When a freestanding sheet of ScOI in C2/m, No. 12 (N = 2 layers) is calculated with rVV10, the cleavage energy is 0.30 J m⁻². When a sheet of Hf4ZrS5Se5 in Cm (2 layers) is calculated with r2SCAN+D3(BJ), the cleavage energy is 0.36 J m⁻². We ran r2SCAN+D3(BJ) on a sheet of GeSeTe in C2/m (1 layer) and found that its cleavage energy is 0.37 J m⁻². We ran rev-vdW-DF2 on a freestanding sheet of Ca₂SCl₂ in R3̄m, No. 166 (1 monolayer) and found that its cleavage energy is 0.17 J m⁻². When a freestanding sheet of bismuth scandium telluride BiScTe₃ in R3m, No. 160 (N = 2 layers) is calculated with HSE06+D3 (remark: doubtful), the cleavage energy is 0.28 J m⁻². We ran r2SCAN+rVV10 on a sheet of Ge2SbS3 in P21/m (2 layers) and found that its cleavage energy is 0.43 J m⁻². When a freestanding sheet of Ni₃GeTe₂ in P6₃/mmc, No. 194 (N = 2 layers) is calculated with r2SCAN+D3(BJ), the cleavage energy is 0.58 J m⁻². We ran rev-vdW-DF2 on a sheet of MnCoS2 in P-4m2 (3 layers) and found that its cleavage energy is 0.40 J m⁻². We ran rVV10 on a freestanding sheet of HfPt₂Se₃Te₃ in Cm, No. 8 (N = 2 layers) and found that its cleavage energy is 0.47 J m⁻². We ran r2SCAN+D3(BJ) on a sheet of Nb2Mo2O11 in R-3m (1 layer) and found that its cleavage energy is 0.51 J m⁻². We ran rVV10 on a sheet of MnCo2Se6 in C2/m (2 layers) and found that its cleavage energy is 0.61 J m⁻². When a freestanding sheet of GeI₂ in P3̄m1, No. 164 (N = 2 layers) is calculated with rev-vdW-DF2, the cleavage energy is 0.22 J m⁻².